{"compound": "isolated system of one neutral barium atom and one neutral thallium atom", "system": "lowest electronic state found, relative to the separated-atom limit", "method": "scalar-relativistic r2SCAN", "remark": "not checked against measurements", "V(r = 0.9 Å) [eV]": 597.2, "V(r = 1 Å) [eV]": 378.8, "V(r = 1.1 Å) [eV]": 244.4}
{"compound": "the aqueous half-reaction [Cr(OH)2(H2O)4]⁺ + e⁻ ⇌ [Cr(OH)2(H2O)2] + 2 H2O", "method": "PBE0-D3(BJ)/SMD//B3LYP-D4 with 12 explicit outer waters", "remark": "the method's mean absolute error on like measurements is 0.19 V", "standard potential E° vs. SHE [V]": -0.70}
{"compound": "m-HfO2 (100) slab in vacuum (P21/c, 6 cation layers)", "system": "1 O replaced by 2 Cl apiece on each surface per 27 Å² cell", "method": "r2SCAN+rVV10", "remark": "not checked against measurements; the k-mesh can miss a band edge", "electron affinity measured from the bulk EC to the mean of the two surface vacuum levels [eV]": 4.06}
{"compound": "amorphous Ga-Zn mixed oxide with a molar Ga-to-Zn ratio of 1:2", "system": "Zn atom (neighbours O at 1.96, 1.99, 1.99 and 2.00 Å; nearest metal Zn at 2.72 Å; 4.19 Å from the defect) at an O vacancy holding one H (charge 0; as H on metal; the missing O was bonded to 1 Ga and 3 Zn; nearest metals Zn at 1.7 Å, Zn at 1.9 Å, Zn at 2.3 Å, Ga at 2.7 Å and Zn at 3.3 Å)", "method": "r2SCAN meta-GGA", "remark": "not checked against measurements; a learned potential made the glass; the isotropic part lacks core polarization; this form is never the stable one in HSE06", "A_iso(⁶⁷Zn) [MHz]": 21.8, "zinc-67 principal hyperfine parameter A of smallest magnitude [MHz]": 20.7, "zinc-67 principal hyperfine parameter A of intermediate magnitude [MHz]": 21.0, "largest-magnitude ⁶⁷Zn A-tensor principal component [MHz]": 23.9}
{"compound": "adsorbate-free Ru (0001) facet", "system": "surface Ru atom (bonded to 9 Ru, and to F of the adsorbate; 0.1 Å above the adsorbate-free surface's top heavy atom; one of 7 alike) beside the adsorbed product of the step MoF6 → MoF5* + F*, at a coverage of 0.99/nm²", "method": "r2SCAN ΔSCF on r2SCAN+rVV10 geometries", "remark": "its lab check passed, but had no case like this; the product may have lower forms", "Ru 3d5/2 core-level binding energy relative to EF (calibrated against one experimental peak) [eV]": 279.77, "ruthenium 3d5/2 core-electron binding energy shift (ΔCEBE) from the same level in the substrate [eV]": -0.22, "Ru 3d5/2 initial-state shift vs. the substrate line [eV]": -0.16, "relaxation contribution to the Ru 3d5/2 chemical shift with respect to the substrate peak [eV]": -0.06}
{"compound": "bare Rh(111)", "system": "surface Rh atom (bonded to 9 Rh, and to N of the adsorbate; 0.2 Å above the adsorbate-free surface's top heavy atom) beside intact adsorbed NMe3, coverage 1.01 per nm²", "method": "r2SCAN ΔSCF on r2SCAN+rVV10 geometries", "remark": "its lab check passed, but had no case like this", "Rh 3d5/2 core-level binding energy relative to EF (calibrated against one experimental peak) [eV]": 307.11, "rhodium 3d5/2 core-electron binding energy shift (ΔCEBE) from the same level in the substrate [eV]": -0.11, "Rh 3d5/2 initial-state shift vs. the substrate line [eV]": -0.26, "relaxation contribution to the Rh 3d5/2 chemical shift with respect to the substrate peak [eV]": 0.15}
{"compound": "MgAl2", "space_group": "I41/amd", "system": "averaged over orientations, single crystal with fully diffuse surfaces", "method": "PBEsol + a Boltzmann size-effect model", "remark": "not checked against measurements; its bulk resistivity comes from a calculation that missed its lab check", "resistivity at 295 K for a film thickness of 5 nm [uOhm cm]": 12.6, "resistivity at 295 K for a film thickness of 10 nm [uOhm cm]": 9.31, "resistivity at 295 K for a film thickness of 20 nm [uOhm cm]": 7.48, "resistivity at 295 K for a film thickness of 50 nm [uOhm cm]": 6.36}
{"compound": "reaction Ti(N(CH3)2)3(NH2)(Cp)* → Ti(N(CH3)2)3(Cp)* + NH2* on N/Ti-terminated TiN(100)", "method": "optB88-vdW//rev-vdW-DF2", "remark": "this method puts whole depositions too far uphill", "reaction energy at infinite separation of the adsorbed species [eV]": 0.40}
{"compound": "halite-type GaN with lutetium replacing 50% of the host cations", "system": "zero external stress, random alloy modelled by one Ga24Lu24N48 SQS", "method": "r2SCAN+rVV10", "CN_eff(Ga)": 4.9, "mean bond length of gallium atoms [Å]": 2.126, "CN_eff(Lu)": 5.8, "mean bond length of lutetium atoms [Å]": 2.305, "CN_eff(N)": 5.2, "mean bond length of nitrogen atoms [Å]": 2.207}
{"compound": "InGaZnO4 (R3m) with Si on 25% of the Zn sites (3.1×10²¹ cm⁻³)", "system": "crystal with Ga and Zn in separate layers, periodic array of neutral dopants, at the undoped r2SCAN lattice, no spin-orbit coupling", "method": "HSE06 on r2SCAN geometries", "remark": "this method missed its lab check", "optical effective mass along the c axis (undoped host, rigid bands, same electron concentration) [mₑ]": 1.05, "m*_opt ⊥ c (undoped host, rigid bands, same n) [mₑ]": 0.673}
{"compound": "the aqueous equilibrium [Ru(C2H7NO)(H2O)4]³⁺ ⇌ [Ru(C2H6NO)(H2O)4]²⁺ + H⁺", "system": "ligand, in any protonation state: ethanolamine", "method": "PBE0-D3(BJ)/SMD//B3LYP-D4 with 12 explicit outer waters", "remark": "the same calculation in ωB97M-V/SMD missed its lab check; the method's mean absolute error on like measurements is 2.2 log units", "pK_a at 25 °C": -3.0}
{"compound": "Ti(0001) with adsorbed HF and no other surface species or termination layer", "system": "coverage 0.84 per nm², reacted: split into F (on Ti) and H (on Ti), 1 F-H bond opened", "method": "r2SCAN+rVV10", "remark": "the slab's magnetism is unchecked; the slab's magnetism is probably much exaggerated", "change in surface work function due to the adsorbate [eV]": -0.01, "absolute Hirshfeld spin moment of the adsorbate [Bohr magnetons]": 0.11}
{"compound": "orthorhombic LuCoGe2 (lutetium cobalt germanide)", "space_group": "Cmcm", "system": "crystal structure from r2SCAN, cell edges a, c, b in order of increasing length", "method": "r2SCAN + spin-orbit coupling", "G/A (ballistic) across (001) [×10¹⁵ S/m²]": 0.718, "G/A (ballistic) across (100) [×10¹⁵ S/m²]": 0.607, "G/A (ballistic) across (010) [×10¹⁵ S/m²]": 0.297, "G/A (ballistic) across (110) [×10¹⁵ S/m²]": 0.597, "G/A (ballistic) across (101) [×10¹⁵ S/m²]": 0.678, "G/A (ballistic) across (011) [×10¹⁵ S/m²]": 0.702}
{"compound": "gaseous GeHEt", "system": "name: ethylhydridogermanium", "method": "ωB97X-D3(BJ)", "Hirshfeld charge q(Ge) [e]": 0.23, "Hirshfeld charge q of the H atom bonded only to the central Ge [e]": -0.11, "ethyl ligand charge (Hirshfeld) [e]": -0.13}
{"compound": "dissociation of adsorbed CHNC(CH3)NC into adsorbed CNC(CH3)NC and H on Co(0001)", "method": "rev-vdW-DF2", "remark": "this method missed its lab check", "ETS − EIS, with the adsorbed reactant as initial state [eV]": 0.23}
{"compound": "Pca2₁ HfO2 with 75% Zr on the cation sites", "system": "zero external stress, random alloy modelled by one Zr24Hf8O64 SQS", "method": "HSE06 hybrid DFT", "calculated band gap (counting any defect levels) [eV]": 5.7}
{"compound": "β-Si3N4(0001) slab carrying 6.0 OH and 6.0 NH surface groups per nm²", "system": "reaction O-H* + RuO4 → O-RuO3(OH)*, in-plane cell area 1.50 nm², pressure of the gas 10 Pa", "method": "transition-state theory on HSE06-D3(BJ)//r2SCAN+rVV10", "remark": "r2SCAN+rVV10 missed its lab check on sticking probabilities; its electronic state is in doubt; the product can fall back, so it assumes a further step that takes 1 s; the slab has a lower form", "log10(r_net / s⁻¹) per site at 150 °C, competing reactions neglected": -21.5, "log10(r_net / s⁻¹) per site at 250 °C, competing reactions neglected": -19.7, "log10(r_net / s⁻¹) per site at 350 °C, competing reactions neglected": -18.5, "log10(r_net / s⁻¹) per site at 450 °C, competing reactions neglected": -17.6}
{"compound": "the Al adatom on Al/Lu-terminated L12 Al3Lu(111)", "system": "ideal cut", "method": "r2SCAN + transition-state theory with r2SCAN vibrations", "remark": "this method missed its lab check on pure metals' adatoms; this ideal face wouldn't be stable in equilibrium", "decimal logarithm of the defect diffusivity in cm²/s at 300 °C": -8.1}
{"compound": "clean (110)-oriented RuAl surface", "system": "surface Ru atom (bonded to 6 Al and 4 Ru, and to Sn of the adsorbate; level with the adsorbate-free surface's top heavy atom) beside reacted SnCl4 (split into Cl2Sn (on Ru) and 2 × Cl (on Al and Ru)), at a coverage of 1.00/nm²", "method": "PBEsol ΔSCF on r2SCAN+rVV10 geometries", "remark": "its lab check passed, but had no case like this; other products may be lower", "ruthenium 3d5/2 core-electron binding energy shift (ΔCEBE) from the same level in the substrate [eV]": 0.13}
{"compound": "Rh(CH2CCH2) adsorbed on Si-terminated MnP-type RhSi(011) (axes b < a < c)", "method": "rev-vdW-DF2", "minimum adsorbate–surface Rh–Si distance [Å]": 2.24, "nearest-neighbour distance from adsorbate Rh to surface Rh [Å]": 2.71, "minimum adsorbate–surface C–Si distance [Å]": 1.92, "minimum adsorbate–surface C–Rh distance [Å]": 2.26, "longest C-H bond length in the adsorbate [Å]": 1.11, "r_max(C–C), adsorbate-internal bonds [Å]": 1.53}
{"compound": "gaseous Ti((CH3)3CNH)I3", "method": "ωB97X-D3(BJ)", "μ [D]": 4.04}
{"compound": "magnesium aluminate spinel", "space_group": "Fd-3m", "system": "F_O center, optimal growth conditions for doping, F at -5.4 eV and O at -5.51 eV on a chemical-potential scale where the pure elements are 0", "method": "r2SCAN with HSE06 band edges", "remark": "not checked against measurements", "defect formation energy ΔHD,q (q = +1, EF = EV) [eV]": -3.87, "defect formation energy ΔHD,q (q = -1, EF = EV) [eV]": 10.05, "midgap formation energy [eV]": -0.28}
{"compound": "rhombohedral indium gallium zinc oxide", "space_group": "R3m", "system": "K_Ga center", "method": "r2SCAN meta-GGA", "number of unpaired electrons in the -1 charge state": 1, "number of unpaired electrons in the -2 charge state": 0.0}
{"compound": "cubic copper", "space_group": "Fm-3m", "system": "freestanding nanowire (growth direction [100], diameter 1.35 nm), 45 atoms per unit cell", "method": "RPBE on rescaled r2SCAN geometries", "remark": "this method missed its lab check on elements' work functions", "work function Φ [eV]": 4.17}
{"compound": "methylated amorphous SiO2 as a model for SiOCH, with 2.8 Si–CH3 nm⁻² and 1.4 OH nm⁻²", "system": "reaction O-H* + Ru(C6H6)(chd) → O-Ru(chd)(C6H6·H)* (Ru(C6H6)(chd) = (benzene)(1,3-cyclohexadiene)ruthenium), in-plane cell area 1.45 nm²", "method": "rev-vdW-DF2//r2SCAN+rVV10", "remark": "not checked against measurements; one patch of a glass that a learned potential made; the slab may have a lower form", "reaction energy from the separated reactants to the adsorbed products [eV]": 0.04}
{"compound": "reactant complex of the gas-phase reaction Zr(N(CH3)2)4 + HOSiH2OSiH2OH → Zr(OSiH2OSiH2OH)(N(CH3)2)3 + HN(CH3)2", "system": "singlet; second reactant: a molecular model of a pair of neighbouring silanols; surface modeled: silica", "method": "ωB97X-D3(BJ)", "MBO of the extra N–Si bond between the two reactants": 0.73, "Σq_Hirshfeld (atoms of reactant 1) [e]": 0.14}
{"compound": "Si-H cleavage reaction between the OH⁻ anion and the native oxide layer on Si in aqueous media (cluster model: Si(OSiH3)(SiH3)2-H)", "system": "3 added explicit waters, c(etchant) = 1 mol/L, along the associative path", "method": "DLPNO-CCSD(T)/CBS//B3LYP-D4 plus ωB97M-V/SMD solvation", "remark": "this method missed its lab check; in ωB97M-V/SMD it lies below a neighboring minimum, so is no barrier from that side", "Gibbs free energy of the first transition state (Si-O bond formation and H transfer) relative to the separated reactants at 25 °C [kJ/mol]": 41.7}
{"compound": "polar orthorhombic (Pca21) ZrO2 with Al on 3.12% of the cation sites and F on 1.56% of the anion sites", "system": "stress-free, one quasi-random Zr31AlO63F cell", "method": "r2SCAN meta-GGA", "mean strain-clamped static permittivity, electronic plus ionic": 25.6, "static dielectric tensor component ε11 at fixed strain, with 1 along the long axis a": 21.1, "ε22(0), electronic plus ionic, at fixed strain": 27.6, "εc at fixed strain (static, polar axis)": 28.1}
{"compound": "vapor-phase reaction of allyl(cyclopentadienyl)nickel with AlH3 yielding cyclopentadienylnickel hydride and AlH2(CH2CHCH2)", "method": "transition-state theory with Eckart tunneling on r2SCAN-D4//ωB97X-D3(BJ)", "remark": "not checked against measurements; in ωB97M-V at 300 °C it's limited by the products' separation, so only an upper bound; part of the path wasn't followed, so the barrier may be higher; needs a change of spin, so may be far slower; overstated, as the saddle lies below the reactants", "log10 of the high-pressure-limit rate constant (cm³ molecule⁻¹ s⁻¹) for the triplet pathway at 100 °C": -20.9, "log10 of the high-pressure-limit rate constant (cm³ molecule⁻¹ s⁻¹) for the triplet pathway at 200 °C": -17.8, "log10 of the high-pressure-limit rate constant (cm³ molecule⁻¹ s⁻¹) for the triplet pathway at 300 °C": -15.7, "log10 of the high-pressure-limit rate constant (cm³ molecule⁻¹ s⁻¹) for the triplet pathway at 400 °C": -14.3}
{"compound": "indium at the coincidence-lattice interface of copper (111) with the oxygen-terminated (0001) face of α-quartz SiO2", "system": "one solute per 0.66 nm² of interface, lattice-matched at 4:1 surface cells with a 0° twist, mismatch strain of 2.8% and 2.8% taken up by SiO2", "method": "r2SCAN meta-GGA", "remark": "this method missed its lab check; an idealized interface, with no sites tried inside the SiO2; the conductor would break within itself first; the bare oxygen-rich face may have a lower form", "change in ideal work of separation per segregant atom, Rice-Wang thermodynamic model, segregant on the Cu fracture surface (negative if embrittling) [eV]": -0.53, "change in work of separation per unit area (solute on the Cu fracture surface) [J/m2]": -0.13}
{"compound": "Mn on the Si site at the (112)[1-10] symmetric tilt grain boundary in C11b MoSi2", "system": "one impurity atom per 0.82 nm²", "method": "r2SCAN meta-GGA", "remark": "not checked against measurements", "change in Griffith work of interfacial separation per solute atom (Rice-Wang, negative if embrittling), solute at the energetically preferred site on either fracture surface [eV]": 0.07, "ΔW_sep per unit area with the solute on its preferred fracture surface, at the most stable site [J/m2]": 0.01, "ΔE_seg,surf vs substitutional site in bulk MoSi2, most stable site on either fracture surface, negative if bound [eV]": -0.60}
{"compound": "gaseous MoCl4(OiPr)", "system": "name: tetrachloro(isopropoxo)molybdenum", "method": "ωB97M-V//ωB97X-D3(BJ)", "remark": "not checked against measurements", "vertical electron affinity [eV]": 3.14, "adiabatic EA [eV]": 3.73, "first VDE of the corresponding monoanion [eV]": 4.07}